orthorhombic CaY2BeO5 in Pnma | r2SCAN | energy of formation: -3.43 eV/atom
monoclinic Sr8Fe3N8 in C2/m | r2SCAN | density: 4.56 g/cm³ | energy above competing phases: 13 meV/atom | cohesive energy: 4.29 eV/atom | states at Fermi level: 0.19 per eV per atom
hexagonal ZrTa2B6 in P6/mmm, (30-32) facet | r2SCAN | work function: 4.02 eV
orthorhombic PdSeS in P212121 | vdW-DF3-opt2 | energy of formation: -0.28 eV/atom
triclinic Sc7V9O24 in P1 | r2SCAN+U | shear modulus: 84 GPa | Young's modulus: 222 GPa
cubic MgZn3S4 in P-43m | G0W0@r2SCAN | theoretical excess of the least direct gap over the band gap by G0W0, before the exciton: 0.00 eV
orthorhombic GaAl4Sb5 in Imm2 | r2SCAN | energy of formation: -0.26 eV/atom
Li2SiS3 in Cmc21 | HSE06 | theoretical band gap: 4.13 eV
rhombohedral MgCN2 (magnesium carbodiimide) in R-3m | r2SCAN | density: 2.46 g/cm³ | energy above competing phases: -317 meV/atom | cohesive energy: 5.48 eV/atom
monoclinic Cu2CdGeTeSe3 in Cm | HSE06 | theoretical band gap: 0.80 eV
CaGeN2 in I-42d | the RPA on a second structure type (on r2SCAN's orbitals) | relative energy of the α-NaFeO2-type form by the RPA: 299 meV per atom | absolute RPA energy difference from the α-NaFeO2-type form: 299 meV per atom
monoclinic Ba3Y2Cu2PtO10 in C2/m | HSE06 | theoretical least direct gap: 3.54 eV | density: 6.90 g/cm³ | energy above competing phases: -8 meV/atom
monoclinic SbI (antimony monoiodide) in C2/m | r2SCAN+rVV10 | energy of formation: -0.22 eV/atom
Ta6Fe7 in R-3m | r2SCAN | largest atomic moment: 2.60 μB | magnetisation: 0.00 T | size of the spin polarisation at Fermi level: 0.00 % | lead of parallel spins over the best other order: -16 meV per magnetic atom
4H-SiC in P63mc | r2SCAN | net moment: 0.00 μB/atom
RbAuTe in Pmma | r2SCAN+rVV10 | bulk modulus: 19 GPa